First-principles data

[HSE06] Al vacancy near the interface of pseudomorphic Al0.5Ga0.5N on GaN(0001), d = 4.1 Å from interface 1 into Al0.5Ga0.5N, the Ga face (0001) of GaN against Al0.5Ga0.5N, 4-fold N coordination (remark: one site in one model; the defect moves or rebonds away from this site; not converged with the cell's size; this method missed its lab check): Et − Ev (+4/+3), GaN = 0.06 eV, thermodynamic transition level (+4/+3), energy below the conduction band edge of GaN = 3.15 eV, Et − Ev (+4/+3), Al0.5Ga0.5N = 0.33 eV, thermodynamic transition level (+4/+3), energy below the conduction band edge of Al0.5Ga0.5N = 3.81 eV, Et − Ev (+3/0), GaN = 0.86 eV, thermodynamic transition level (+3/0), energy below the conduction band edge of GaN = 2.35 eV
[HISS] V_Ga near the interface of SiO2 on the polar faces of GaN, 5.9 Å into GaN from interface 1, Ga-polarity (0001) face of GaN touching SiO2, 4 bonds to N (remark: one site in one model; the defect moves or rebonds away from this site; the same calculation in HSE06 missed its lab check): Et − Ev (+2/0), GaN = 0.84 eV
[r²SCAN] a Ga vacancy near the interface of Al2SiO5 on GaN(0001), 3.5 Å into the GaN from interface 1, the Ga face, (0001), of GaN against Al2SiO5, at a site bonded to 4 N (remark: one site in one model; a metastable level in HSE06; the defect moves or rebonds away from this site; includes a wider rearrangement of the stack; not converged with the cell's size; the same calculation in HSE06 missed its lab check): Et − Ev (+2/+1), GaN = 1.71 eV, Et − Ev (+2/-1), GaN = 1.34 eV
[HISS] N vacancy near the interface of Si3N4 on polar GaN surfaces, amorphous Si3N4 on GaN(0001) (Ga face), interface no. 1, 1.2 Å from the interface into the Si3N4 (remark: one site in one model; the same calculation in HSE06 missed its lab check): Et − Ev (+3/+1), GaN = 1.26 eV, Et − Ev (+1/0), GaN = 3.15 eV, Et − Ev (0/-1), GaN = 3.35 eV
[HSE06] an N vacancy with added 2 H near the interface of Al2O3 on GaN(0001), 1.5 Å into the GaN from interface 1, the Ga face, (0001), of GaN against Al2O3 (remark: one site in one model; one charge is only metastable; an unsure charge correction; this method missed its lab check): Et − Ev (-1/-3), GaN = 3.81 eV, Et − Ev (-2/-3), GaN = 3.78 eV
[r²SCAN] Ga vacancy (V_Ga) near the heterojunction of pseudomorphic Al0.25Ga0.75N with GaN(0001), 1.0 Å into the Al0.25Ga0.75N from interface 2, the N-face (000-1) of GaN against Al0.25Ga0.75N, site bonded to 4 N (remark: one site in one model; the same calculation in HSE06 missed its lab check): Et − Ev (0/-1), GaN = 0.91 eV, Et − Ev (-1/-2), GaN = 1.28 eV, Et − Ev (-2/-3), GaN = 1.66 eV
[r²SCAN] a Ga vacancy near the interface of HfO2 on GaN(0001), 6.1 Å into the GaN from interface 1, the Ga face, (0001), of GaN against HfO2, at a site bonded to 4 N (remark: one site in one model; a metastable level in HSE06; the defect moves or rebonds away from this site; a broken-symmetry spin state; the same calculation in HSE06 missed its lab check): Et − Ev (+2/+1), GaN = 0.24 eV